Ti3Nb13 [Amm2], Ta substituting for Nb (site 3 of 7), 1 in 26 / PET-OMat-S (machine-learned potential) / energy of substitution: 0.0 eV
SrMnF6 [R-3m], O substituting for F, 1 in 24 / r2SCAN (remark: doubtful) / energy of substitution: 3.1 eV
cubic Ti3Ge [Pm-3n], Sb_Ge defect, 1 in 8 / PET-OMAD-S (machine-learned potential) / energy of substitution: 0.2 eV
CaSc2Pt3 [P4/mmm], Sr substituting for Ca, 1 in 4 / HSE06 / energy of substitution: 0.5 eV
Ti4VAl2C3 [R3m], N substituting for C (site 2 of 3), 1 in 12 / r2SCAN+D3(BJ) (remark: doubtful: it includes the strain energy of another functional's geometry) / energy of substitution: -2.3 eV
trigonal ScGaAl4N6 [P3m1], O_N defect (site 2 of 6), 1 in 24 / r2SCAN / energy of substitution: -0.8 eV
Li2MgCl4 [Cmmm], Ca substituting for Mg, 1 in 4 / LDA (remark: doubtful: it includes the strain energy of another functional's geometry) / energy of substitution: -1.3 eV
stannite-type Cu2ZnSiTe4, As_Si defect, 1 in 4 / vdW-DF-C09 (remark: doubtful: it includes the strain energy of another functional's geometry) / energy of substitution: 0.8 eV